First-principles data

- Ru3WTi2Ta2 (P4/mmm, tetragonal), (4+4) SL: DFT (r2SCAN) V/N 15.4 Å3/atom